First-principles data

Hf3Ge3N8 (space group R-3m) | RPA@r2SCAN | energy of mixing from Ge3N4 and Hf3N4 in the Fd-3m structure 200.2 meV/atom
HfGe5N8 (space group F-43m) | PBEsol+SOC (remark: doubtful: it includes the strain energy of another functional's geometry) | energy of mixing from Ge3N4 and Hf3N4 in the Fd-3m structure 82.09 meV/atom